Calculated properties

| Crystal | Space group | System | Theory | Remark | Result |
|---|---|---|---|---|---|
| SiO2(101) (α-cristobalite, single SiOH: 4.9 nm⁻²) | - | O atom (in C3H9O4Si; bonded to 2 O) of the adsorbed product of the step O-SiMe2(OMe)* + O3 → O-SiMe(OMe)(OOOMe)* (earlier: SiMe2(OMe)2 binds at O-H and loses OMe as MeOH), at a coverage of 0.61/nm² | r2SCAN ΔSCF on r2SCAN+rVV10 geometries | its lab check passed, but had no case like this; the product may have lower forms; less sure, as electrons probably drifted into a level that the hole pulls down | core-level O 1s binding energy (from the vacuum level of the adsorbate-free surface, calibrated to one measured line) 540.89 eV; core-level O 1s binding-energy shift (relative to the substrate's own line) 2.92 eV; final-state (screening) part of the O 1s shift (relative to the substrate's own line) -0.47 eV |
| ZrSi2 | Cmcm | free-standing 2.48 nm thick (010) film, 16 atomic layers, both faces Si-terminated and cut 2.14 Å above the next Zr layer, 300 K, current along [001] | DFT-r2SCAN | not checked against measurements | ballistic conductance per width (Fermi level shifted by -0.2 eV) 15.6 G₀/nm; ballistic conductance per width (Fermi level shifted by -0.1 eV) 15.2 G₀/nm; ballistic conductance per width (Fermi level shifted by +0.1 eV) 13.0 G₀/nm; ballistic conductance per width (Fermi level shifted by +0.2 eV) 13.2 G₀/nm |
| 4H-SiC | P63mc, #186 | Ta-for-Si substitution, 4H polytype, charge 0, spin 1/2, on the quasi-cubic site of Si, about C1 symmetry, nucleus: Si with 4 C at 1.86 to 1.91 Å, 3.04 Å from the atom with the most spin | DD-PBE0 on HSE06 geometries | not fully relaxed | net spin on the atom (in its Voronoi cell) 0.019 electrons |
| TaBr2Cl3 + HCl → TaBrCl4 + HBr (gas-phase protonolysis) | - | - | ωB97M-V//ωB97X-D3(BJ) | - | Eckart tunneling factor at the highest transition state (100 °C) 1.2; Eckart tunneling factor at the highest transition state (200 °C) 1.1; Eckart tunneling factor at the highest transition state (300 °C) 1.1; Eckart tunneling factor at the highest transition state (400 °C) 1.1 |
| freestanding (011)-oriented Hf0.5Zr0.5O2 thin film 8 cation layers thick, cut from the ferroelectric orthorhombic Pca2_1 phase | - | spontaneous polarization along c, Hf and Zr on alternating atomic planes, 2:1 F-for-O exchange, 3 O replaced per 37 Å² of each surface | r2SCAN+rVV10 | not checked against measurements | mean bond length of F bound to 2 cations (inside the film) 2.15 Å; mean Bader charge of F bound to 2 cations (inside the film) -0.80 e |
| NH4⁺-assisted cleavage by F⁻ of the Si–N bond in a Si(CH3)(NH2)2-NHSiH3 cluster representing SiCN in water | - | associative mechanism, 3 additional explicit waters, preformed etchant complex at 1 mol/L | PBE0-D3(BJ)/SMD//B3LYP-D4 | this method missed its lab check; probably overstates the barrier, as another protonated group would leave first; ωB97M-V's Si-N barriers are far below those from measured etch rates | Gibbs energy barrier at 25 °C (largest rise from the reactants or any minimum reached first) 58.6 kJ/mol; log10 of the Eyring rate per bond in s⁻¹ (25 °C, 1 mol/L of preassociated etchant) 2.5 |
| amorphous In-Ga oxide (In:Ga = 1:5) | - | O atom (bonded to 1 In and 2 Ga; 3.25 Å from the defect) at interstitial H (charge +1; as a hydroxyl; nearest metals Ga at 2.4 Å, In at 2.6 Å, Ga at 2.7 Å, Ga at 2.9 Å and Ga at 3.0 Å) | LAK on r2SCAN geometries | such values missed their lab check; a learned potential made the glass | quadrupole coupling C_Q of ¹⁷O 4.68 MHz |
| monoclinic YAl3N4 | Cm, #8 | Li interstitial defect, ordered structure, atoms exchanged with the bulk elements | r2SCAN with HSE06 band edges | a lower state may be missing; not checked against measurements | formation energy with Fermi level in mid gap -0.36 eV; most stable charge with Fermi level in mid gap 1 e |
| IrCl3 adsorbed on Si-terminated IrSi(011) (axes b < a < c) precovered with 7.6 Cl per nm² | - | 1.57 nm² cell | RPBE//rev-vdW-DF2 | the same calculation in rev-vdW-DF2 missed its lab check on clean surfaces; the layer rearranges into a higher form than its reference, and a lower one may exist; an adsorbed state may be short-lived | adsorption energy (negative if bound) -0.20 eV |
| Ti72Si18C10 with an amorphous structure | - | structure obtained by quenching the liquid | DFT-PBEsol | a learned potential made the glass | density 4.53 g/cm³ |
| the reaction SiHCl3* → SiCl3* + H* on Si-terminated C54-TiSi2(111) precovered with 17.6 Ti per nm² | - | 1.36 nm² cell | rev-vdW-DF2 | this method missed its lab check on clean surfaces' barriers; the program warned about an electronic state; no saddle, as the path falls straight to the products; a reactant or product has no intact minimum; further bonds break past the saddle | energy of the proposed path's top relative to the gas-phase reactant -0.45 eV |
| amorphous indium zinc oxide with an atomic In:Zn ratio of 2:1 | - | O atom (bonded to 3 In and 1 Zn; 2.95 Å from the defect) at an O vacancy with one H 2.7 Å away (charge -1; as H on metal; the missing O was bonded to 3 In and 1 Zn; the metals nearest to the vacant site are In at 1.5 Å, In at 2.1 Å, Zn at 2.2 Å, In at 2.4 Å and In at 3.7 Å) | HSE06 on r2SCAN geometries | such values missed their lab check; a learned potential made the glass; it may ionize in a larger cell; metals trap two of the electrons, and in HSE06 such forms are almost never as stable as charge +1 | quadrupole coupling C_Q of ¹⁷O 2.58 MHz |
| a free-standing (001) film of 10 cation layers cut from rutile (P42/mnm) SnO2 | - | with 1 HF taken up on each face per 23 Å² cell | r2SCAN on r2SCAN+rVV10 geometries | not checked against measurements | surface energy (mean of both faces, relative to the crystal and free HF at 0 K) 0.6 J/m²; energy relative to the bulk rutile (P42/mnm) phase and free HF at 0 K 156.6 meV per cation; energy change from the bare film (per HF taken up, negative if favorable) -2.225 eV |
| amorphous In-Ga-Zn-O (In:Ga:Zn = 1:4:1) | - | O atom (of a hydroxyl; neighbours Ga at 1.89 Å (which has 5 O), Ga at 1.90 Å (4 O); H at 1.002 Å; 1.0 Å from the defect) at interstitial H (charge -1; as a hydroxyl; nearest metals Ga at 2.3 Å, Ga at 2.4 Å, Ga at 2.6 Å, Ga at 2.7 Å and Ga at 2.8 Å) | HSE06 ΔSCF on r2SCAN geometries | a learned potential made the glass; metals trap two of the electrons, and in HSE06 such forms are almost never as stable as charge +1; includes a lasting rearrangement of the glass; without the cell's charged background, about 0.2 eV higher per unit of positive charge | core-level O 1s binding-energy shift (relative to its element's mean in the defect-free film) 1.75 eV |
| amorphous indium gallium oxide with an atomic In:Ga ratio of 1:2 | - | In atom (bonded to 6 O; 2.87 Å from the defect) at interstitial H (charge -1; as a hydroxyl; nearest metals Ga at 2.4 Å, Ga at 2.5 Å, Ga at 2.6 Å, Ga at 2.6 Å and In at 2.8 Å) | DFT-r2SCAN | not checked against measurements; a learned potential made the glass; metals trap two of the electrons, and in HSE06 such forms are almost never as stable as charge +1; includes a lasting rearrangement of the glass; without the cell's charged background, about 0.2 eV higher per unit of positive charge; with the core hole its sign may differ | initial-state In 1s binding-energy shift (relative to its element's mean in the defect-free film) 0.18 eV; initial-state In 1s binding-energy shift (relative to the same atom without the defect) 0.01 eV |
| clean Si0.25Ge0.75(001)-2×1 | - | band of the Si-Si stretch of SiH2 bonded to C and Si (mixed with the motion of the slab's own bonds; one mode per cell) at the reacting site after the step SiH3CH3(g) → SiH2CH3* + H* (at the two atoms of one dimer (bare Si and bare Si)), 2.5 nm² cell | r2SCAN+rVV10 | the product may have lower forms | harmonic wavenumber 464 cm-1 |
| reaction Ru(acac)2(CO)2* → Ru(acac)2(CO)* + CO* on Ru(0001) precovered with 5.7 CO per nm² | - | 1.59 nm² cell, acac: acetylacetonate | harmonic transition-state theory on RPBE//rev-vdW-DF2 | may be too fast, as any rise to the separated fragments isn't counted; the reactant is unbound in this method, so this means little | log10 of the forward rate constant in s⁻¹ (200 °C) 9.6; log10 of the forward rate constant in s⁻¹ (300 °C) 10.3; log10 of the forward rate constant in s⁻¹ (400 °C) 10.7 |
| β-Si3N4 (0001) facet functionalized with NH2 at 6.0/nm² and NH at 6.0/nm² | - | Si atom (in H8NSi3; bonded to 3 H and N; one of 2 alike) of the adsorbed product of the step N-H* + SiH3(NSi2H6) → N-SiH2(NSi2H6)* + H2, at a coverage of 0.67/nm² | r2SCAN on r2SCAN+rVV10 geometries | the product may have lower forms | Bader charge of Si (ground state) 2.74 e; Bader charge of Si (with the core hole, counting its charge) 2.06 e; adsorbate's gain of Bader electrons with the core hole (which overstates the charge transfer) 0.10; range of the initial-state Si 2p3/2 shifts over the like atoms (highest less lowest) 0.10 eV |
| the gas-phase protolysis Ir(CH2CHCHCH2)Cp + HCOOH → Ir(CH2CHCHCH2)(HCOO) + CpH | - | - | transition-state theory with Eckart tunneling on PW6B95-D3(BJ)//ωB97X-D3(BJ) | the same calculation in ωB97M-V missed its lab check on rates | log10 of the rate constant in cm³ molecule⁻¹ s⁻¹ (100 °C, high-pressure limit) -34.5; log10 of the rate constant in cm³ molecule⁻¹ s⁻¹ (200 °C, high-pressure limit) -30.4; log10 of the rate constant in cm³ molecule⁻¹ s⁻¹ (300 °C, high-pressure limit) -27.6; log10 of the rate constant in cm³ molecule⁻¹ s⁻¹ (400 °C, high-pressure limit) -25.6 |
| wurtzite AlN | P63mc | C on N's site next to S on N's site, charge +1, spin 1/2, about Cs symmetry, nucleus: Al with 2 N at 1.84 Å, 1 C at 1.94 Å and 1 S at 2.30 Å, 1.94 Å from the atom with the most spin | r2SCAN on HSE06 geometries | - | quadrupole coupling eQVzz/h of ²⁷Al 18.2 MHz; net spin on the atom (in its Voronoi cell) 0.035 electrons |
| amorphous In-Ga-Zn-O (In:Ga:Zn = 1:3:6) | - | Ga atom (bonded to 4 O at 1.83 to 1.87 Å), pristine structure from quench run 5 | r2SCAN with semicore states | such values missed their lab check; a learned potential made the glass | quadrupole coupling C_Q of ⁷¹Ga -14.4 MHz |
| Ta(OH)Br4 + H2O → Ta(OH)2Br3 + HBr (gas-phase protonolysis) | - | - | PW6B95-D3(BJ)//ωB97X-D3(BJ) | the same calculation in ωB97M-V missed its lab check on transition metals' reaction enthalpies | reaction enthalpy at 298 K -5.6 kJ/mol |
| substitutional W on an Al site at the metastable RuAl(110)/O-terminated α-quartz SiO2(0001) coincidence interface | - | one impurity atom per 1.26 nm², near-coincidence match of 10:6 surface cells, in-plane rotation 0°, misfit accommodated by straining SiO2 1.1% and -1% | DFT-r2SCAN | this method missed its lab check; an idealized interface, with no sites tried inside the SiO2; the partner has distorted; the clean interface may be only metastable; may not be fully relaxed; the host has moments that may be an artifact; the interface was relaxed in a higher electronic state; the conductor would break within itself first; the fracture surfaces are metastable; the bare oxygen-rich face may have a lower form | Rice-Wang change in the work of separation per solute atom (negative if embrittling) (solute on the RuAl fracture surface) 0.08 eV; change in the work of separation per area (solute on the RuAl fracture surface) 0.01 J/m² |
| gas-phase dissociative ionization e⁻ + TaCl3(NMe2) → TaCl2(NMe2) + Cl⁺ + 2 e⁻ | - | - | CCSD(T)//ωB97X-D3(BJ) | not checked against measurements; a ground state's spin is unsure | thermochemical threshold energy at 0 K 17.42 eV |
| bare (110) face of InP | - | surface In atom (bonded to 3 P, and to O of the adsorbate; 0.2 Å below the adsorbate-free surface's top heavy atom) beside the adsorbed product of the step H2O → OH* + H* (H2O dissociates at a bond to H), at a coverage of 0.68/nm² | PBEsol ΔSCF on r2SCAN+rVV10 geometries | its lab check passed, but had no case like this; the product may have lower forms | core-level In 3d5/2 binding-energy shift (relative to the substrate's own line) -0.30 eV |
| Cl on O's site in amorphous Ga-Zn oxide (Ga:Zn = 5:1) | - | at an O site originally bonded to Ga at 1.86 Å, Ga at 1.86 Å, Ga at 1.95 Å, Fermi level at the conduction band minimum, against ½Cl2 and ½O2 | HISS | a learned potential made the glass; not checked against measurements; one site in one model; includes a lasting rearrangement of the glass | formation energy (charge +1) 2.54 eV |
| gas-phase oxidative-addition pathway from IrH(CO)3 + Si2H6 to IrH(SiH3)2(CO)3 | - | - | CCSD(T)//ωB97X-D3(BJ) | the same calculation in ωB97M-V missed its lab check on transition metals' reaction enthalpies | reaction enthalpy at 298 K -156.3 kJ/mol |
| α-GaN | - | complex formed by a Sc-for-Ga substitution and a Mn-for-Ga substitution, charge -1, spin 5/2, about Cs symmetry, nucleus: N with 3 Ga at 1.90 to 1.91 Å and 1 Mn at 2.07 Å, 2.07 Å from the atom with the most spin | DFT-HSE06 | - | net p spin on the atom (in its PAW sphere) 0.014 electrons |
| amorphous form of In2O3 | - | In atom (bonded to 5 O; 3.18 Å from the defect) at interstitial H (charge +1; as a hydroxyl; nearest metals In at 2.6 Å, In at 2.7 Å, In at 2.8 Å, In at 2.9 Å and In at 2.9 Å) | DFT-r2SCAN | such values missed their lab check, which had only other elements; a learned potential made the glass | quadrupole coupling C_Q of ¹¹⁵In -313 MHz; field-gradient asymmetry η 0.52 |
| amorphous HfO2/amorphous Al2O3 heterostructure | - | Al atom (bonded to 5 O at 1.71 to 2.10 Å; 3.3 Å from the defect's centre; 0.9 Å into the amorphous Al2O3 from the interface) at an O vacancy with added F (charge +1; 0.1 Å into the amorphous Al2O3 from the interface) in a stack | r2SCAN ΔSCF on HSE06 geometries | atoms' shifts narrowly missed their lab check; one small model of the interface; includes a wider rearrangement of the stack; atoms move off their sites; the frozen core made Al's shifts 12% off in test molecules | core-level Al 2p binding-energy shift (relative to the mean line inside the amorphous Al2O3 without the defect) -0.39 eV |
| gaseous GaH2(NH3) | - | name: amminedihydridogallium | binary-encounter-Bethe (BEB) theory on G0W0 levels//ωB97X-D3(BJ) | not checked against measurements | total electron-impact ionization cross section at 50 eV 7.82 Å²; total electron-impact ionization cross section at 70 eV 8.03 Å²; total electron-impact ionization cross section at 100 eV 7.69 Å²; total electron-impact ionization cross section at 200 eV 6.15 Å²; total electron-impact ionization cross section at 500 eV 3.79 Å²; total electron-impact ionization cross section at 1000 eV 2.39 Å² |
| tetragonal MoSi2 | I4/mmm, #139 | freestanding [100]-oriented nanowire, 2.04 nm in diameter,, Mo26Si52 per period, 78 atoms in total | DFT-r2SCAN | magnetic here, unlike the bulk, perhaps spuriously; functionals differ widely on its moments; its moments gain little, and may vanish with more k-points | largest atomic magnetic moment 0.80 μB; lowest atomic magnetic moment (negative if opposed to the largest) -0.22 μB; net sum of the atomic magnetic moments (per 78-atom cell) 2.03 μB |